Relaxed structures from a DFT study of these cases:
- bis(ethylcyclopentadienyl)manganese adsorbed on amorphous SiO2 with 4.1 OH per nm²
- the reaction O-H* + Mn(EtCp)2 → O-Mn(EtCp)* + EtCpH (Mn(EtCp)2 = bis(ethylcyclopentadienyl)manganese) on amorphous SiO2 with 4.1 OH per nm²

They can include metastable forms and reference structures, such as a clean host or a free molecule. Learned potentials proposed many of the starting structures, and made any amorphous part.

A slab (C14H30MnO60Si29, net moment 1 μB), relaxed in r2SCAN+rVV10 with the first 34 atoms held:
134
Lattice="12.0481 0 0 -0.1842 12.0409 0 0 0 32.5" pbc="T T F"
H 6.495 8.504 6
H 1.397 2.37 6.221
H 5.891 4.253 6.189
H 11.44 11.547 6.236
O 0.269 11.59 6.618
O 0.771 2.226 6.933
O 8.161 3.645 7.092
H 10.634 4.226 7.212
Si 6.606 3.958 7.436
Si 6.571 8.685 7.449
Si 0.771 0.764 7.654
O 7.192 10.182 7.744
H 2.94 4.14 7.884
Si 9.444 3.98 8.027
O 5.941 2.668 8.148
O 7.549 7.546 8.092
O 5.076 8.57 8.086
O 2.237 0.405 8.21
O 6.488 5.182 8.481
O 9.145 0.083 8.704
O 11.695 0.874 8.784
O 9.067 5.368 8.81
O 3.884 10.753 8.875
O 9.703 2.679 8.951
Si 7.654 6.183 8.968
Si 7.948 10.878 9
Si 3.326 0.06 9.346
Si 10.2 1.178 9.301
Si 4.285 9.267 9.312
O 8.806 9.659 9.647
O 2.968 8.441 9.835
O 6.863 11.426 10.101
O 5.329 9.28 10.562
O 2.308 11.819 10.685
Si 3.029 4.287 9.321
O 3.054 5.885 9.437
O 4.474 1.16 9.66
Si 5.368 2.51 9.666
O 4.389 3.739 9.995
O 1.814 3.568 10.121
O 7.339 6.42 10.54
Si 2.864 7.01 10.547
O 6.541 2.621 10.789
O 10.361 1.105 10.903
O 1.404 6.756 11.206
Si 9.168 9.493 11.225
O 11.757 3.275 11.549
O 10.636 10.059 11.513
Si 1.327 3.294 11.644
O 4.128 7.028 11.577
O 9.054 3.2 11.735
O 9.017 7.974 11.71
Si 7.084 11.512 11.71
Si 10.46 2.385 11.899
Si 4.977 8.387 11.914
O 7.976 0.874 12.028
Si 7.626 2.45 11.981
Si 7.694 7.071 11.973
Si 1.99 0.27 12.134
O 8.117 10.349 12.112
O 1.966 1.903 12.212
O 0.303 11.809 12.368
O 6.412 7.945 12.506
O 1.769 4.558 12.588
Si 1.184 6.082 12.665
O 5.824 11.408 12.728
Si 11.385 10.614 12.828
O 4.015 9.238 12.894
O 8.053 6.032 13.15
O 11.718 6.029 13.243
O 2.714 11.574 13.255
O 10.687 1.882 13.411
O 0.157 9.34 13.385
O 7.145 2.809 13.482
O 1.912 7.175 13.639
O 10.347 11.279 13.906
Si 3.329 10.246 13.963
Si 1.083 8.409 14.336
Si 5.865 11.399 14.383
Si 10.263 0.754 14.478
Si 8.359 6.421 14.713
H 7.947 10.607 14.665
O 8.694 0.949 14.806
O 6.154 0.861 14.942
Si 7.373 1.929 14.852
Si 11.45 6.193 14.864
H 7.457 8.54 14.909
O 2.23 9.437 14.857
O 7.038 10.41 14.918
O 4.495 10.761 14.945
H 3.941 7.285 14.96
O 8.258 8.003 14.985
H 4.347 4.029 15.089
O 9.881 6.037 15.092
H 2.832 4.903 15.186
O 0.046 7.637 15.331
O 7.399 5.497 15.638
H 11.936 4.163 15.698
O 0.21 5.069 15.708
O 11.198 1.048 15.769
C 3.657 4.518 15.789
C 4.457 6.975 15.857
H 7.41 3.857 15.97
O 7.422 2.886 16.124
H 2.598 2.693 16.26
H 6.808 5.926 16.28
C 4.376 5.674 16.408
H 5.525 8.828 16.51
H 11.039 0.568 16.583
C 5.28 7.791 16.683
C 3.132 3.489 16.782
H 3.946 3.025 17.343
H 1.385 8.794 17.276
H 2.447 3.956 17.492
C 5.145 5.67 17.611
C 5.728 6.979 17.78
H 0.986 6.216 17.886
Mn 3.703 7.129 17.871
H 3.253 10.586 17.871
C 1.87 8.25 18.072
H 5.298 4.821 18.261
C 1.661 6.888 18.395
H 6.397 7.282 18.573
H 5.478 9.813 18.782
C 2.866 8.79 18.922
C 3.35 10.207 18.893
H 5.073 11.448 19.314
C 4.78 10.4 19.381
C 2.535 6.561 19.472
H 2.677 10.817 19.509
C 3.283 7.74 19.798
H 2.61 5.603 19.965
H 4.891 10.091 20.422
H 4.028 7.822 20.576

A slab (C14H30MnO60Si29, net moment 1 μB), relaxed in r2SCAN+rVV10 with the first 34 atoms held:
134
Lattice="12.0481 0 0 -0.1842 12.0409 0 0 0 32.5" pbc="T T F"
H 6.495 8.504 6
H 1.397 2.37 6.221
H 5.891 4.253 6.189
H 11.44 11.547 6.236
O 0.269 11.59 6.618
O 0.771 2.226 6.933
O 8.161 3.645 7.092
H 10.634 4.226 7.212
Si 6.606 3.958 7.436
Si 6.571 8.685 7.449
Si 0.771 0.764 7.654
O 7.192 10.182 7.744
H 2.94 4.14 7.884
Si 9.444 3.98 8.027
O 5.941 2.668 8.148
O 7.549 7.546 8.092
O 5.076 8.57 8.086
O 2.237 0.405 8.21
O 6.488 5.182 8.481
O 9.145 0.083 8.704
O 11.695 0.874 8.784
O 9.067 5.368 8.81
O 3.884 10.753 8.875
O 9.703 2.679 8.951
Si 7.654 6.183 8.968
Si 7.948 10.878 9
Si 3.326 0.06 9.346
Si 10.2 1.178 9.301
Si 4.285 9.267 9.312
O 8.806 9.659 9.647
O 2.968 8.441 9.835
O 6.863 11.426 10.101
O 5.329 9.28 10.562
O 2.308 11.819 10.685
Si 3.019 4.293 9.328
O 3.014 5.888 9.462
O 4.471 1.164 9.66
Si 5.368 2.513 9.673
O 4.387 3.746 9.992
O 1.807 3.585 10.141
O 7.316 6.413 10.536
Si 2.848 7.021 10.569
O 6.521 2.614 10.825
O 10.35 1.089 10.901
Si 9.195 9.465 11.214
O 1.396 6.802 11.26
O 11.713 3.284 11.517
O 10.682 9.983 11.496
Si 1.277 3.313 11.648
O 4.127 7.031 11.58
O 8.999 7.95 11.707
Si 7.109 11.484 11.706
O 9.04 3.178 11.763
Si 10.449 2.363 11.906
Si 4.959 8.401 11.911
O 7.975 0.851 12.039
Si 7.616 2.423 12.014
Si 7.653 7.078 11.964
Si 2.001 0.281 12.138
O 8.172 10.347 12.101
O 1.921 1.916 12.207
O 0.33 11.773 12.367
O 6.404 7.992 12.489
O 1.658 4.583 12.616
Si 1.153 6.134 12.721
O 5.868 11.327 12.733
Si 11.419 10.567 12.81
O 3.973 9.262 12.854
O 7.934 6.047 13.171
O 11.686 6.174 13.311
O 2.759 11.629 13.268
O 10.74 1.843 13.399
O 0.222 9.31 13.368
O 7.174 2.742 13.537
H 3.628 3.254 13.476
H 5.415 4.927 13.555
O 1.951 7.17 13.702
O 10.353 11.22 13.862
Si 3.366 10.281 13.956
H 3.949 5.668 14.187
C 4.06 3.507 14.449
C 4.691 4.889 14.37
Si 1.165 8.45 14.369
Si 5.961 11.273 14.384
Si 10.361 0.696 14.477
H 4.828 2.755 14.634
H 8.026 10.42 14.58
Si 8.222 6.47 14.729
O 9.684 7.203 14.746
O 8.81 0.945 14.848
Si 11.173 6.607 14.812
Si 7.442 1.84 14.891
O 2.282 9.493 14.879
O 7.122 10.237 14.864
O 4.565 10.7 14.939
O 6.282 0.715 14.972
H 7.011 8.346 15.13
H 5.208 5.139 15.298
O 7.088 7.407 15.362
O 0.148 7.735 15.419
C 3.006 3.334 15.496
O 8.331 5.13 15.648
H 2.089 5.36 15.741
O 11.33 0.78 15.759
O 11.071 5.295 15.768
H 11.922 1.523 15.918
H 11.84 4.718 15.892
H 9.249 4.939 15.913
H 3.326 1.21 16.037
C 2.117 4.317 16.03
H 7.562 3.707 16.059
C 2.758 2.12 16.18
O 7.339 2.763 16.189
H 3.801 6.888 16.432
C 1.302 3.688 17.045
C 1.719 2.315 17.134
C 4.12 7.411 17.336
H 5.211 7.427 17.33
H 3.773 8.444 17.271
H 5.769 5.076 17.458
Mn 3.246 3.633 17.631
H 0.55 4.16 17.664
H 1.328 1.57 17.812
C 5.078 4.636 18.163
H 5.802 2.538 18.273
C 5.09 3.284 18.592
C 3.573 6.735 18.587
H 2.479 6.793 18.597
C 3.979 5.303 18.76
C 3.989 3.098 19.48
H 3.905 7.292 19.472
C 3.299 4.348 19.574
H 3.732 2.186 19.997
H 2.418 4.55 20.166

A slab (C14H30MnO60Si29, net moment 1 μB), relaxed in r2SCAN+rVV10 with the first 34 atoms held:
134
Lattice="12.0481 0 0 -0.1842 12.0409 0 0 0 32.5" pbc="T T F"
H 6.495 8.504 6
H 1.397 2.37 6.221
H 5.891 4.253 6.189
H 11.44 11.547 6.236
O 0.269 11.59 6.618
O 0.771 2.226 6.933
O 8.161 3.645 7.092
H 10.634 4.226 7.212
Si 6.606 3.958 7.436
Si 6.571 8.685 7.449
Si 0.771 0.764 7.654
O 7.192 10.182 7.744
H 2.94 4.14 7.884
Si 9.444 3.98 8.027
O 5.941 2.668 8.148
O 7.549 7.546 8.092
O 5.076 8.57 8.086
O 2.237 0.405 8.21
O 6.488 5.182 8.481
O 9.145 0.083 8.704
O 11.695 0.874 8.784
O 9.067 5.368 8.81
O 3.884 10.753 8.875
O 9.703 2.679 8.951
Si 7.654 6.183 8.968
Si 7.948 10.878 9
Si 3.326 0.06 9.346
Si 10.2 1.178 9.301
Si 4.285 9.267 9.312
O 8.806 9.659 9.647
O 2.968 8.441 9.835
O 6.863 11.426 10.101
O 5.329 9.28 10.562
O 2.308 11.819 10.685
Si 3.015 4.299 9.332
O 3.021 5.895 9.457
O 4.472 1.164 9.663
Si 5.367 2.516 9.669
O 4.382 3.745 9.989
O 1.805 3.609 10.167
O 7.317 6.422 10.533
Si 2.854 7.019 10.574
O 6.536 2.631 10.801
O 10.358 1.097 10.902
Si 9.2 9.473 11.213
O 1.416 6.773 11.286
O 10.689 9.998 11.484
O 11.738 3.271 11.576
O 4.138 7.03 11.579
Si 1.305 3.32 11.683
O 9.003 7.959 11.711
Si 7.112 11.491 11.706
O 9.054 3.177 11.791
Si 10.461 2.352 11.93
Si 4.966 8.402 11.911
O 7.972 0.864 12.018
Si 7.615 2.436 12.001
Si 7.657 7.083 11.961
Si 2.017 0.29 12.137
O 8.185 10.362 12.104
O 1.968 1.924 12.221
O 0.337 11.805 12.371
O 6.412 7.999 12.492
O 1.701 4.573 12.668
O 5.877 11.334 12.74
Si 1.188 6.125 12.764
Si 11.441 10.577 12.79
O 3.978 9.261 12.853
O 7.935 6.038 13.155
O 0.275 9.331 13.318
O 2.773 11.628 13.261
O 10.732 1.801 13.418
O 11.725 6.16 13.364
O 7.116 2.752 13.507
O 1.978 7.192 13.716
O 10.387 11.205 13.871
Si 3.379 10.285 13.953
Si 1.186 8.475 14.356
Si 5.956 11.289 14.393
Si 10.284 0.667 14.482
H 8.02 10.43 14.574
Si 8.264 6.446 14.706
O 9.703 7.211 14.704
O 8.722 0.911 14.774
H 2.985 2.377 14.823
Si 11.203 6.648 14.847
Si 7.383 1.851 14.859
O 2.289 9.521 14.887
O 7.122 10.264 14.885
O 4.573 10.687 14.944
O 6.212 0.743 14.969
H 7.027 8.29 15.15
H 3.615 4.676 15.293
O 7.119 7.352 15.374
O 0.139 7.825 15.409
H 2.207 0.963 15.511
H 0.682 2.961 15.592
O 8.433 5.087 15.589
C 2.584 1.962 15.75
H 12.005 0.746 15.93
O 11.051 0.837 15.89
H 9.333 4.97 15.946
O 11.143 5.401 15.884
H 7.636 3.704 16.023
C 2.972 5.001 16.098
O 7.341 2.778 16.156
C 1.489 2.85 16.331
H 11.934 5.22 16.427
H 3.411 1.846 16.452
H 3.731 7.053 16.489
C 1.964 4.211 16.738
C 3.021 6.271 16.72
H 1.034 2.371 17.204
H 6.477 5.641 17.375
H 5.612 2.941 17.697
C 1.384 5.043 17.775
C 2.057 6.308 17.753
Mn 3.359 4.7 18.169
H 1.871 7.14 18.416
C 5.071 3.446 18.485
H 0.597 4.749 18.458
C 6.467 5.632 18.467
H 8.053 4.161 18.643
H 8.624 5.837 18.613
H 6.275 6.662 18.779
H 3.471 1.989 19.029
C 5.359 4.752 18.953
C 7.835 5.177 18.979
C 3.93 2.956 19.172
C 4.388 5.077 19.943
C 3.496 3.967 20.085
H 7.866 5.181 20.071
H 4.341 6.009 20.488
H 2.67 3.893 20.776

A slab (C14H30MnO60Si29, net moment 5 μB), relaxed in r2SCAN+rVV10 with the first 34 atoms held:
134
Lattice="12.0481 0 0 -0.1842 12.0409 0 0 0 32.5" pbc="T T F"
H 6.495 8.504 6
H 1.397 2.37 6.221
H 5.891 4.253 6.189
H 11.44 11.547 6.236
O 0.269 11.59 6.618
O 0.771 2.226 6.933
O 8.161 3.645 7.092
H 10.634 4.226 7.212
Si 6.606 3.958 7.436
Si 6.571 8.685 7.449
Si 0.771 0.764 7.654
O 7.192 10.182 7.744
H 2.94 4.14 7.884
Si 9.444 3.98 8.027
O 5.941 2.668 8.148
O 7.549 7.546 8.092
O 5.076 8.57 8.086
O 2.237 0.405 8.21
O 6.488 5.182 8.481
O 9.145 0.083 8.704
O 11.695 0.874 8.784
O 9.067 5.368 8.81
O 3.884 10.753 8.875
O 9.703 2.679 8.951
Si 7.654 6.183 8.968
Si 7.948 10.878 9
Si 3.326 0.06 9.346
Si 10.2 1.178 9.301
Si 4.285 9.267 9.312
O 8.806 9.659 9.647
O 2.968 8.441 9.835
O 6.863 11.426 10.101
O 5.329 9.28 10.562
O 2.308 11.819 10.685
Si 3.01 4.294 9.328
O 3.021 5.891 9.454
O 4.473 1.161 9.661
Si 5.362 2.515 9.665
O 4.375 3.741 9.992
O 1.793 3.596 10.141
O 7.325 6.42 10.537
Si 2.851 7.018 10.566
O 6.534 2.625 10.791
O 10.348 1.098 10.904
Si 9.192 9.479 11.219
O 1.403 6.791 11.26
O 10.671 10.017 11.518
O 11.728 3.273 11.561
O 4.133 7.027 11.576
Si 1.297 3.315 11.663
O 9.001 7.966 11.717
Si 7.101 11.496 11.705
O 9.041 3.181 11.785
Si 10.451 2.361 11.926
Si 4.962 8.397 11.908
O 7.956 0.867 12.043
Si 7.603 2.442 11.999
Si 7.66 7.082 11.968
Si 2.008 0.284 12.137
O 8.168 10.363 12.106
O 1.956 1.915 12.187
O 0.334 11.79 12.399
O 6.406 7.991 12.493
O 1.705 4.584 12.616
Si 1.185 6.126 12.73
O 5.856 11.332 12.726
O 3.973 9.26 12.845
Si 11.409 10.591 12.835
O 7.952 6.05 13.171
O 11.725 6.149 13.332
O 2.767 11.63 13.269
O 10.716 1.826 13.418
O 0.2 9.33 13.398
O 7.079 2.783 13.491
O 1.97 7.196 13.684
Si 3.371 10.276 13.949
O 10.353 11.247 13.907
H 3.974 2.969 14.18
Si 1.169 8.451 14.366
Si 5.944 11.295 14.376
Si 10.267 0.722 14.507
H 4.223 5.968 14.545
H 8.017 10.447 14.507
Si 8.274 6.452 14.727
O 8.714 1.031 14.82
Si 11.223 6.575 14.84
O 9.735 7.175 14.755
O 6.19 0.753 14.941
H 1.802 1.552 14.918
Si 7.328 1.9 14.857
O 2.283 9.5 14.873
O 7.135 10.3 14.869
O 4.57 10.678 14.939
C 3.276 3.232 14.965
H 7.076 8.336 15.135
C 2.104 2.506 15.325
O 7.154 7.4 15.373
O 0.177 7.732 15.431
O 8.383 5.094 15.622
H 5.307 5.161 15.648
C 4.291 5.563 15.563
C 3.289 4.453 15.708
O 11.139 5.272 15.802
O 11.083 0.906 15.886
H 11.916 4.684 15.861
H 9.299 4.905 15.897
H 11.8 0.309 16.115
O 7.155 2.83 16.145
H 7.506 3.742 16.052
C 1.403 3.258 16.292
H 4.842 7.472 16.411
H 1.452 11.692 16.432
C 2.135 4.452 16.529
H 3.107 7.135 16.475
C 4.101 6.69 16.567
H 0.528 2.918 16.831
Mn 3.765 2.499 17.008
H 1.884 5.211 17.257
H 0.214 10.806 17.374
C 1.215 11.246 17.405
H 1.917 10.421 17.535
H 4.024 11.532 17.465
H 4.206 6.327 17.593
C 4.089 0.39 18.051
H 6.172 1.201 18.112
H 0.757 1.009 18.403
C 5.133 1.294 18.389
C 1.523 0.234 18.522
C 2.875 0.878 18.601
C 4.564 2.35 19.148
C 3.172 2.094 19.269
H 1.115 11.786 19.477
H 5.099 3.188 19.571
H 2.455 2.718 19.785

A slab (C14H30MnO60Si29, net moment 5 μB), relaxed in r2SCAN+rVV10 with the first 34 atoms held:
134
Lattice="12.0481 0 0 -0.1842 12.0409 0 0 0 32.5" pbc="T T F"
H 6.495 8.504 6
H 1.397 2.37 6.221
H 5.891 4.253 6.189
H 11.44 11.547 6.236
O 0.269 11.59 6.618
O 0.771 2.226 6.933
O 8.161 3.645 7.092
H 10.634 4.226 7.212
Si 6.606 3.958 7.436
Si 6.571 8.685 7.449
Si 0.771 0.764 7.654
O 7.192 10.182 7.744
H 2.94 4.14 7.884
Si 9.444 3.98 8.027
O 5.941 2.668 8.148
O 7.549 7.546 8.092
O 5.076 8.57 8.086
O 2.237 0.405 8.21
O 6.488 5.182 8.481
O 9.145 0.083 8.704
O 11.695 0.874 8.784
O 9.067 5.368 8.81
O 3.884 10.753 8.875
O 9.703 2.679 8.951
Si 7.654 6.183 8.968
Si 7.948 10.878 9
Si 3.326 0.06 9.346
Si 10.2 1.178 9.301
Si 4.285 9.267 9.312
O 8.806 9.659 9.647
O 2.968 8.441 9.835
O 6.863 11.426 10.101
O 5.329 9.28 10.562
O 2.308 11.819 10.685
Si 3.024 4.291 9.321
O 3.044 5.888 9.437
O 4.474 1.161 9.661
Si 5.362 2.513 9.663
O 4.388 3.745 9.993
O 1.815 3.565 10.12
O 7.345 6.418 10.544
Si 2.857 7.011 10.551
O 6.535 2.625 10.79
O 10.353 1.103 10.903
O 1.401 6.757 11.214
Si 9.175 9.493 11.224
O 11.758 3.275 11.54
O 10.642 10.06 11.505
Si 1.329 3.3 11.647
O 4.13 7.025 11.571
O 9.055 3.205 11.715
O 9.016 7.977 11.716
Si 7.086 11.506 11.708
Si 10.463 2.389 11.891
Si 4.97 8.386 11.914
O 7.962 0.875 12.043
Si 7.634 2.454 11.963
Si 7.693 7.074 11.98
Si 1.993 0.274 12.135
O 8.127 10.354 12.111
O 1.966 1.906 12.211
O 0.308 11.808 12.374
O 6.406 7.946 12.509
O 1.771 4.563 12.586
Si 1.185 6.088 12.68
O 5.826 11.393 12.724
Si 11.393 10.605 12.825
O 4.007 9.247 12.882
O 8.048 6.045 13.169
O 11.722 6.029 13.264
O 2.728 11.588 13.254
O 10.67 1.884 13.402
O 0.158 9.33 13.375
O 7.174 2.82 13.48
O 1.909 7.185 13.644
O 10.345 11.268 13.896
Si 3.321 10.247 13.959
H 4.972 5.557 14.263
Si 1.082 8.411 14.346
Si 5.869 11.365 14.374
Si 10.305 0.738 14.475
Si 8.371 6.426 14.735
H 7.962 10.579 14.657
O 8.734 0.968 14.833
Si 7.394 1.885 14.796
O 6.174 0.839 14.928
Si 11.465 6.189 14.891
H 7.459 8.549 14.919
O 2.217 9.46 14.853
O 7.051 10.397 14.914
O 4.499 10.747 14.942
O 8.249 8.001 15.014
O 9.889 6.034 15.113
C 4.389 5.749 15.152
O 0.043 7.654 15.345
H 4.699 7.94 15.505
H 3.484 3.764 15.589
H 7.494 4.609 15.745
O 0.139 5.006 15.718
O 7.369 5.582 15.7
O 11.247 0.88 15.777
C 3.588 4.811 15.839
C 4.245 7.005 15.811
O 7.397 2.958 16.016
H 1.061 5.17 15.995
H 11.462 1.767 16.079
H 7.232 2.689 16.927
C 2.922 5.494 16.894
C 3.32 6.853 16.879
H 4.905 2.294 17.123
Mn 5.545 5.647 17.16
H 2.308 8.687 17.27
H 2.328 5.028 17.669
C 2.878 7.933 17.823
H 4.804 0.915 18.225
C 4.85 2.004 18.175
H 3.759 8.465 18.2
H 8.248 4.431 18.347
H 6.978 2.112 18.617
H 3.912 2.4 18.568
H 1.123 6.951 18.633
C 7.301 4.818 18.698
H 7.699 7.007 18.823
C 6.033 2.552 18.973
C 6.145 4.049 18.989
C 7.016 6.181 18.952
C 2.038 7.431 18.989
C 5.141 4.951 19.429
C 5.679 6.262 19.416
H 2.586 6.703 19.59
H 1.747 8.255 19.641
H 4.144 4.68 19.742
H 5.163 7.161 19.719
H 5.958 2.189 20.005

A slab (C14H30MnO60Si29, net moment 1 μB), relaxed in r2SCAN+rVV10 with the first 34 atoms held:
134
Lattice="12.0481 0 0 -0.1842 12.0409 0 0 0 32.5" pbc="T T F"
H 6.495 8.504 6
H 1.397 2.37 6.221
H 5.891 4.253 6.189
H 11.44 11.547 6.236
O 0.269 11.59 6.618
O 0.771 2.226 6.933
O 8.161 3.645 7.092
H 10.634 4.226 7.212
Si 6.606 3.958 7.436
Si 6.571 8.685 7.449
Si 0.771 0.764 7.654
O 7.192 10.182 7.744
H 2.94 4.14 7.884
Si 9.444 3.98 8.027
O 5.941 2.668 8.148
O 7.549 7.546 8.092
O 5.076 8.57 8.086
O 2.237 0.405 8.21
O 6.488 5.182 8.481
O 9.145 0.083 8.704
O 11.695 0.874 8.784
O 9.067 5.368 8.81
O 3.884 10.753 8.875
O 9.703 2.679 8.951
Si 7.654 6.183 8.968
Si 7.948 10.878 9
Si 3.326 0.06 9.346
Si 10.2 1.178 9.301
Si 4.285 9.267 9.312
O 8.806 9.659 9.647
O 2.968 8.441 9.835
O 6.863 11.426 10.101
O 5.329 9.28 10.562
O 2.308 11.819 10.685
Si 3.017 4.293 9.329
O 3.018 5.89 9.456
O 4.472 1.163 9.66
Si 5.367 2.514 9.67
O 4.385 3.745 9.991
O 1.806 3.59 10.147
O 7.319 6.416 10.536
Si 2.851 7.019 10.566
O 6.527 2.62 10.814
O 10.353 1.094 10.901
Si 9.195 9.47 11.214
O 1.403 6.787 11.262
O 11.726 3.279 11.542
O 10.68 9.996 11.498
O 4.132 7.029 11.574
Si 1.293 3.312 11.661
O 9 7.956 11.711
Si 7.108 11.488 11.705
O 9.043 3.18 11.772
Si 10.453 2.363 11.913
Si 4.962 8.398 11.91
O 7.972 0.857 12.033
Si 7.614 2.429 12.008
Si 7.656 7.078 11.965
Si 2.009 0.283 12.141
O 8.174 10.353 12.104
O 1.944 1.917 12.212
O 0.335 11.78 12.373
O 6.406 7.991 12.493
O 1.689 4.578 12.628
Si 1.174 6.126 12.73
O 5.867 11.329 12.732
Si 11.422 10.575 12.811
O 3.974 9.257 12.853
O 7.945 6.043 13.166
O 11.715 6.154 13.334
O 2.767 11.626 13.267
O 10.728 1.829 13.402
O 0.218 9.315 13.37
O 7.144 2.748 13.523
H 5.403 4.809 13.591
O 1.966 7.187 13.691
H 3.493 3.27 13.895
O 10.361 11.222 13.876
Si 3.371 10.279 13.955
H 4.011 5.735 14.146
C 4.719 4.955 14.429
Si 1.169 8.454 14.363
Si 5.955 11.278 14.383
Si 10.315 0.7 14.473
H 8.011 10.401 14.487
Si 8.256 6.45 14.723
O 9.716 7.18 14.738
O 8.757 0.931 14.82
C 4.015 3.652 14.779
Si 11.206 6.588 14.837
Si 7.4 1.847 14.878
O 2.279 9.502 14.879
O 7.133 10.258 14.862
O 4.57 10.685 14.941
O 6.239 0.726 14.965
H 4.748 2.888 15.047
H 7.029 8.321 15.126
H 5.292 5.327 15.28
O 7.133 7.389 15.375
O 0.167 7.74 15.425
O 8.37 5.103 15.63
O 11.275 0.936 15.751
O 11.107 5.297 15.813
C 3.032 3.755 15.903
H 9.283 4.922 15.918
H 2.363 5.892 15.881
H 7.565 3.703 16.057
H 11.912 4.854 16.135
O 7.319 2.763 16.181
C 2.301 4.909 16.325
H 11.133 0.419 16.545
H 4.152 7.473 16.516
H 3.113 1.702 16.729
C 2.677 2.692 16.766
H 4.111 9.08 17.253
H 5.968 5.676 17.416
C 4.475 8.06 17.38
H 5.565 8.086 17.362
C 1.485 4.536 17.458
C 1.738 3.151 17.724
Mn 3.452 4.321 17.945
H 0.829 5.187 18.021
C 5.35 5.292 18.215
H 6.017 3.171 18.367
H 1.295 2.563 18.514
C 5.368 3.96 18.715
H 2.866 7.529 18.72
C 3.958 7.456 18.679
C 4.352 6.027 18.902
H 4.325 8.05 19.524
C 4.371 3.865 19.733
C 3.741 5.144 19.837
H 4.147 2.994 20.331
H 2.935 5.408 20.507

A slab (C7H20MnO60Si29, net moment 5 μB), relaxed in r2SCAN+rVV10 with the first 34 atoms held:
117
Lattice="12.0481 0 0 -0.1842 12.0409 0 0 0 32.5" pbc="T T F"
H 6.495 8.504 6
H 1.397 2.37 6.221
H 5.891 4.253 6.189
H 11.44 11.547 6.236
O 0.269 11.59 6.618
O 0.771 2.226 6.933
O 8.161 3.645 7.092
H 10.634 4.226 7.212
Si 6.606 3.958 7.436
Si 6.571 8.685 7.449
Si 0.771 0.764 7.654
O 7.192 10.182 7.744
H 2.94 4.14 7.884
Si 9.444 3.98 8.027
O 5.941 2.668 8.148
O 7.549 7.546 8.092
O 5.076 8.57 8.086
O 2.237 0.405 8.21
O 6.488 5.182 8.481
O 9.145 0.083 8.704
O 11.695 0.874 8.784
O 9.067 5.368 8.81
O 3.884 10.753 8.875
O 9.703 2.679 8.951
Si 7.654 6.183 8.968
Si 7.948 10.878 9
Si 3.326 0.06 9.346
Si 10.2 1.178 9.301
Si 4.285 9.267 9.312
O 8.806 9.659 9.647
O 2.968 8.441 9.835
O 6.863 11.426 10.101
O 5.329 9.28 10.562
O 2.308 11.819 10.685
Si 3.015 4.296 9.331
O 3.028 5.893 9.463
O 4.47 1.161 9.656
Si 5.362 2.511 9.662
O 4.379 3.739 9.991
O 1.799 3.611 10.159
O 7.305 6.464 10.515
Si 2.862 7.022 10.572
O 6.538 2.605 10.779
O 10.354 1.096 10.901
Si 9.172 9.471 11.223
O 1.417 6.795 11.276
O 10.648 10.018 11.508
O 11.727 3.283 11.565
O 4.135 7.038 11.588
O 9.038 3.169 11.742
Si 1.294 3.319 11.674
Si 7.089 11.507 11.705
O 8.997 7.961 11.751
Si 10.449 2.362 11.922
Si 4.981 8.399 11.924
Si 7.606 2.439 11.986
Si 7.665 7.054 11.968
Si 1.996 0.29 12.132
O 7.969 0.864 12.054
O 8.129 10.342 12.111
O 1.955 1.925 12.213
O 0.31 11.815 12.347
O 6.412 7.946 12.529
O 1.695 4.581 12.652
Si 1.179 6.13 12.737
O 5.832 11.374 12.715
Si 11.401 10.615 12.805
O 4.009 9.261 12.883
O 7.978 5.891 13.021
O 11.712 6.158 13.327
O 0.231 9.365 13.343
O 2.735 11.614 13.256
O 10.734 1.802 13.4
O 7.062 2.806 13.463
O 1.938 7.187 13.732
O 10.339 11.248 13.875
Si 3.372 10.294 13.959
H 7.827 10.204 14.194
O 9.364 4.185 14.435
Si 1.146 8.49 14.352
Si 5.935 11.366 14.371
Si 10.252 0.711 14.487
Si 8.57 5.607 14.501
O 8.726 1.084 14.85
O 7.145 10.399 14.848
O 6.204 0.821 14.94
Si 7.348 1.968 14.851
Si 11.272 6.527 14.866
O 9.683 6.78 14.872
O 2.285 9.5 14.882
O 4.549 10.767 14.942
H 10.073 4.08 15.081
O 0.083 7.817 15.394
O 7.448 5.636 15.639
O 11.164 0.784 15.826
O 11.54 5.262 15.872
H 7.238 3.886 16.008
O 7.228 2.916 16.136
H 0.393 5.078 16.147
H 10.823 1.3 16.559
H 8.778 9.713 16.928
Mn 7.467 7.006 16.956
H 5.592 9.689 16.955
H 7.18 11.562 17.45
C 8.454 8.972 17.644
H 10.287 7.741 17.949
C 5.995 9.818 17.962
H 5.535 11.939 17.954
C 6.386 11.284 18.145
C 9.251 7.932 18.19
C 7.145 8.88 18.202
H 5.186 9.558 18.651
C 8.448 7.176 19.074
C 7.147 7.756 19.08
H 6.747 11.469 19.159
H 8.761 6.314 19.643
H 6.308 7.434 19.681
